Computed values

trigonal KPb$_2$RbSb$_2$ (space group P3m1) by HSE06 hybrid DFT -> calculated direct band gap 0.82 eV, calculated electronic band gap E$_g$ with SOC included 0.27 eV, calculated minimum direct band gap with spin-orbit coupling 0.30 eV